Simulation summary

Within DFT (r2SCAN), ordered Hg0.75Zn0.25Te (space group Pmm2, no. 25) is found to have a mean atomic volume of 33.7 Å^3/atom. C2H6S2 (space group P2_12_12_1, no. 19) was studied in PBEsol+D3, where its mh* (harmonic average over directions) equals 3.836 m_e. Rb2TeBr2Cl2I2 (space group C2/m, no. 12) (uniaxially strained by -4.5% along [010]) was studied in DFT (PBEsol), where its mean atomic volume equals 35.6 Å^3/atom. Within DFT (r2SCAN), V2Al (space group I4/mcm) is found to have a N(E) within ~0.2 eV of EF of 0.594 states/eV per atom, a spin polarization P close to the Fermi level of 4.65 % and a maximum site-projected spin moment of 0.463 μ_B. Within optB86b-vdW, CaLaAuZn (space group F-43m, no. 216) is found to have a ΔEf of -0.59 eV/atom. C5H5FBrN (space group P2_1/m, no. 11) was studied in DD-r²SCANH, where its calculated E_gap equals 5.39 eV. SrPtCuGe2 (space group I-4m2) was studied in DFT (r2SCAN), where its mean atomic volume equals 19.3 Å^3/atom. Within GW (G₀W₀@HSE06), SrPb2Te3 (space group Immm) is found to have a calculated E_gap of 1.67 eV. C12H16CdN2S8 (space group C2/m, no. 12) (biaxially strained by +1.6% in the (010) plane) was studied in HSE06+D3(BJ), where its electron effective mass equals 1.75 m_e. ordered K2Na0.25Li0.75Sb (space group Imm2, no. 44) was studied in PET-MAD-S 1.6 (machine-learned potential), where its mean atomic volume equals 35.3 Å^3/atom. MgPb3S2SeTe (space group I4mm, no. 107) (uniaxially strained by +1.6% along [110]) was studied in hybrid DFT (HSE06), where its lowest photon energy hν with α ≥ 10 μm⁻¹ equals 2.058 eV, its reflectance (589 nm) equals 41.10 %, its optical constant n at 589 nm equals 4.496, its k (589 nm) equals 0.571, its optical constant n at 193 nm equals 1.356 and its k (193 nm) equals 1.881. Within SevenNet-l3i5+D3(BJ) (machine-learned potential), C2H3AuClN (space group P2_1/m, no. 11) (under an applied pressure of 0.5 GPa) is found to have a mean atomic volume of 13.0 Å^3/atom. GaBP2 (space group P3m1) (-1.6% biaxial strain in the (11-20) plane) was studied in DFT (r2SCAN) (remark: doubtful: the gap is so narrow that the bands may be crossed or inverted), where its calculated E_gap equals 0.03 eV. Within r²SCAN+D3(BJ), thiourea (CH4N2S) phase VI (under an applied pressure of 1 GPa) is found to have a calculated E_gap of 3.54 eV. Co2Ag2Cu3 (space group Cm, no. 8) was studied in DFT (PBEsol), where its ΔEf equals 0.23 eV/atom. Al3Sb2As (space group Cmcm) (-1.2% uniaxial strain along [001]) was studied in DFT (r2SCAN), where its distance from As to its farthest first-shell neighbor equals 2.762 Å and its strain averaged over the two transverse directions equals 0.340 %.